Calculated properties

Crystal; Space group; System; Functional; Remark; Result
defect chalcopyrite CdAl2S4; I-4; neutral Cd vacancy, 35-atom cell, from the pure elements; PBEsol; -; defect formation energy 4.18 eV
MgCd₄S₂Te₃; No. 160; -; r²SCAN; -; hole mass (harmonic mean over directions) 0.294 m_e
Fe3Si; P63/mmc; (0001) surface, 6.1 Å film; r²SCAN; doubtful; surface energy 1.88 J/m2
α-V2O5; Pmmn; Ge substituting for O (1-fold site), 1 in 20; vdW-DF; doubtful: it includes the strain energy of another functional's geometry; substitution energy 3.13 eV
Hf3Te; P1; S substituting for Te, 1 in 8; GAM; -; density of states within about 0.4 eV of the Fermi level 0.653 states/eV per atom
ZrTiCoPd; -; film with its surfaces parallel to the (110) planes, ca. 8 Å thick, in the ordered crystal's own setting, outermost Co sites occupied by Ir; PBEsol; -; work function 4.06 eV
Hf₃Te₂; No. 139; 2D slab, 2-layer-thick film; HISS; -; density of states within about 0.2 eV of the Fermi level 0.275 states/eV per atom
Li₉NS₃; No. 221; Pb atom occupying a Li lattice site (8-fold site), 1-in-36 replacement; r²SCAN; -; "net spin moment of the cell 0.906 μB; largest spin moment on one atom 0.071 μB"
Ti₄TaRu₅ (110); No. 123; 8.7 Å thick film; vdW-DF-cx; -; density of states within about 0.2 eV of the Fermi level 0.719 states/eV per atom
Li₂AgAsSe₂S₂; No. 42; -; DD-RSH-CAM; -; theoretical band gap 2.21 eV
MnSiGe; Fmm2; -; HSE12s; doubtful: it includes the strain energy of another functional's geometry; energy of mixing from MnSi2 and MnGe2 in the I4/mmm structure 80.07 meV/atom
Mg₂HgZn₂Se₅ (100); No. 119; 4.1 Å thick film; HSE06; -; "mean distance to the nearest neighbour 2.443 Å; distance between the film's outermost nuclei 2.964 Å; shortest distance between two atoms 2.373 Å"
PdCu₃ (101̄0); No. 194; 9.0 Å thick film; MEAM (force field); -; surface energy 1.54 J/m2
Ir₂SbAsTe₂; No. 4; -; LDA; doubtful: it includes the strain energy of another functional's geometry; energy of formation -0.43 eV/atom
Zn₂InAl₃O₈; No. 166; neutral Zn on the Al site, periodic cell with 28 atoms; r²SCAN; -; "net spin moment of the cell 1 μB; largest spin moment on one atom 0.149 μB"
Ta2Pt4Ni3; C2/m; (001) surface, 22.6 Å film; HSE06; -; density of states within about 0.2 eV of the Fermi level 0.456 states/eV per atom